When Mg$_6$Ga$_3$Si$_2$Ge (space group C2) ((001)-plane biaxial strain: -1.6%) is calculated with r2SCAN meta-GGA, the longest distance from Mg to its first shell of neighbours is 2.928 Å and the strain normal to the (001) plane is 1.046 %.
When orthorhombic MgSiN2 (space group Pna21) is calculated with r2SCAN meta-GGA, the longest distance from Mg to its first shell of neighbours is 2.123 Å.
We ran r2SCAN meta-GGA on Mg$_2$ZnO$_3$ (space group Immm) and found that its longest distance from Mg to its first shell of neighbours is 2.111 Å.
We ran r2SCAN meta-GGA on Mg$_3$CdO$_4$ (space group Pmmm) (uniaxially strained by -0.75% along [100]) and found that its longest distance from Mg to its first shell of neighbours is 2.218 Å and its mean transverse strain is 0.165 %.
We ran DFT (PBEsol) on MgCdZn$_2$O$_4$ (space group Cmmm) and found that its longest distance from Mg to its first shell of neighbours is 2.092 Å.
We ran r2SCAN meta-GGA on CaMg$_5$Se$_6$ (space group C2/m) (at 2 GPa) and found that its longest distance from Mg to its first shell of neighbours is 2.770 Å and its change in volume is -2.944 %.
We ran r2SCAN meta-GGA on Mg$_2$ZnCdPt$_2$O$_8$ (space group Imm2) and found that its longest distance from Mg to its first shell of neighbours is 2.138 Å.
When Mg$_4$TaNbN$_6$ (space group Cm) ((100)-plane biaxial strain: +2.4%) is calculated with r2SCAN meta-GGA, the longest distance from Mg to its first shell of neighbours is 2.173 Å and the strain normal to the (100) plane is -2.087 %.
When Mg$_2$Hf$_2$AsP$_3$ (space group Pm) (at 1.5 GPa) is calculated with r2SCAN meta-GGA, the longest distance from Mg to its first shell of neighbours is 2.701 Å and the change in volume is -1.570 %.
We ran r2SCAN meta-GGA on MgIr$_3$ (space group Imm2) ((001)-plane biaxial strain: -1.5%) and found that its longest distance from Mg to its first shell of neighbours is 2.825 Å and its strain normal to the (001) plane is 1.183 %.
We ran r2SCAN+D3(BJ) on MgZnPb2Br8 (space group C2/m) (-4.5% uniaxial strain along [010]) and found that its longest distance from Mg to its first shell of neighbours is 2.716 Å and its mean transverse strain is 0.982 %.
We ran r2SCAN meta-GGA on Ca$_4$MgTe$_5$ (space group Immm) ((001)-plane biaxial strain: -1%) and found that its longest distance from Mg to its first shell of neighbours is 3.133 Å and its strain normal to the (001) plane is 0.636 %.
When Mg$_2$HgZnTe$_4$ (space group Pmm2) ((100)-plane biaxial strain: -0.8%) is calculated with r2SCAN meta-GGA, the longest distance from Mg to its first shell of neighbours is 2.783 Å and the strain normal to the (100) plane is 0.689 %.
When Ba$_6$Sr$_2$MgCa$_3$ (space group Imm2) is calculated with r2SCAN meta-GGA, the longest distance from Mg to its first shell of neighbours is 4.010 Å.
When MgZn$_3$Se$_3$Te (space group Amm2) is calculated with r2SCAN meta-GGA, the longest distance from Mg to its first shell of neighbours is 2.599 Å.
We ran DFT (PBEsol) on MgY$_4$Se$_7$ (space group Cm) (uniaxially strained by +3% along [010]) and found that its longest distance from Mg to its first shell of neighbours is 2.782 Å and its mean transverse strain is -0.784 %.
When Mg$_6$IrRh$_2$Cu$_3$ (space group C2/m) (at 3 GPa) is calculated with r2SCAN meta-GGA, the longest distance from Mg to its first shell of neighbours is 3.132 Å and the change in volume is -2.611 %.
We ran r2SCAN meta-GGA on Mg4Se3Te (space group Cm) (+1% uniaxial strain along [010]) and found that its longest distance from Mg to its first shell of neighbours is 2.763 Å and its mean transverse strain is -0.350 %.
When MgPb$_3$Sn$_2$Te$_6$ (space group C2/m) (at 4 GPa) is calculated with HSE06 hybrid DFT, the longest distance from Mg to its first shell of neighbours is 2.987 Å and the change in volume is -7.474 %.
We ran r2SCAN meta-GGA on MgMnPt2 (space group Pmmm) (+2.25% uniaxial strain along [110]) and found that its longest distance from Mg to its first shell of neighbours is 3.003 Å and its mean transverse strain is -0.760 %.
We ran r2SCAN meta-GGA on MgZrCo (space group Cmcm) (at 6 GPa) and found that its longest distance from Mg to its first shell of neighbours is 2.542 Å and its change in volume is -6.658 %.
When Mg2BrI3 (space group Pm) (+3% uniaxial strain along [010]) is calculated with HSE06+D3, the longest distance from Mg to its first shell of neighbours is 2.940 Å and the mean transverse strain is -0.760 %.